clean ruthenium (0001) surface, reaction [C5H7O2]* + HfCp2Cl2 → Cl* + [C5H7O2]Hf(C5H5)2Cl* (HfCp2Cl2 = dichlorobis(cyclopentadienyl)hafnium) at a full inhibitor layer of acetylacetone (enol) (bound by Hacac → C5H7O2* + ½ H2; 2.5 per nm²), lateral cell area 1.57 nm², under 10 Pa of gas by transition-state theory on rev-vdW-DF2//r2SCAN+rVV10 (remark: not checked against measurements; an unconfirmed saddle; with estimated vibrations) -> Arrhenius activation energy for reaction from the adsorbed state (250 °C) 0.92 eV, base-10 logarithm of the unimolecular rate constant from the adsorbed state in s⁻¹ at 250 °C 2.7, decadic logarithm of the reverse reaction rate constant, k in s⁻¹, at 250 °C -0.1, log10 of the gross forward rate per site in s⁻¹ at 250 °C, not corrected for the reverse reaction -3.9
amorphous HfO$_2$ with 6.7 OH per 100 Å² of surface, reaction Hf(NMe2)4 → HfC8H24N4(H)* (in which the surface's O-H bond parts, with what it took from the surface in brackets; Hf(NMe2)4 = tetrakis(dimethylamido)hafnium) at a full inhibitor layer of 2,2,6,6-tetramethyl-3,5-heptanedione (enol) (bound by Hthd + OH* → C11H19O2* + H2O; 1.7 per nm²), lateral cell area 1.19 nm², under 10 Pa of gas by transition-state theory on HSE06-D3(BJ)//r2SCAN+rVV10 (remark: not checked against measurements; one patch of a glass that a learned potential made; with estimated vibrations) -> Arrhenius activation energy for reaction from the adsorbed state (250 °C) 1.68 eV, base-10 logarithm of the unimolecular rate constant from the adsorbed state in s⁻¹ at 250 °C -6.2, decadic logarithm of the reverse reaction rate constant, k in s⁻¹, at 250 °C 1.9, log10 of the gross forward rate per site in s⁻¹ at 250 °C, not corrected for the reverse reaction -15.6
amorphous TiO2 with 4.1 OH per nm², reaction O-H* + HfCp2Cl2 → O-Hf(C5H5)2Cl* + HCl (HfCp2Cl2 = dichlorobis(cyclopentadienyl)hafnium), 1.46 nm² cell, gas at 10 Pa by transition-state theory on HSE06-D3(BJ)//r2SCAN+rVV10 (remark: r2SCAN+rVV10 missed its lab check on sticking probabilities; a lower path may exist; one patch of a glass that a learned potential made; the saddle covers only part of the step) -> Arrhenius activation energy for reaction from the adsorbed state (250 °C) 0.72 eV, base-10 logarithm of the unimolecular rate constant from the adsorbed state in s⁻¹ at 250 °C 5.7, decadic logarithm of the reverse reaction rate constant, k in s⁻¹, at 250 °C 7.7, log10 of the probability of reaction per gas-surface collision at 250 °C 0.0
clean molybdenum (110) surface, reaction HfCp(NMe2)3 → C11H22HfN3* + H* (by C-H scission; HfCp(NMe2)3 = (cyclopentadienyl)tris(dimethylamido)hafnium), lateral cell area 1.12 nm², under 10 Pa of gas by transition-state theory on rev-vdW-DF2//r2SCAN+rVV10 (remark: this method missed its lab check on sticking probabilities; crowded by its periodic images) -> Arrhenius activation energy for reaction from the adsorbed state (250 °C) 0.27 eV, base-10 logarithm of the unimolecular rate constant from the adsorbed state in s⁻¹ at 250 °C 10.3, decadic logarithm of the reverse reaction rate constant, k in s⁻¹, at 250 °C 2.6, log10 of the probability of reaction per gas-surface collision at 250 °C 0.0